## vitreous Zr2Al2O7, reaction Zr-O + HBr → Zr-Br + H-O of one molecule with one Zr-O bond, one bond picked for a low TS: Zr–O = 2.03 Å, attacked Zr CN 7 (O), leaving O with 1 Al and 2 Zr, angles to bond 104° and 129°, in the product
r2SCAN+rVV10 results
remark: a learned potential made the glass; other bonds change too; the molecule falls apart with no barrier; the attacked bond doesn't fully break
interatomic distance from the attacked Zr center to the leaving-group O: 2.22 Å
Zr–Br_mol distance at the attacked Zr: 3.13 Å
d(Br_molecule–H_transferred): 2.54 Å
O···H distance (leaving atom to transferred atom): 1.02 Å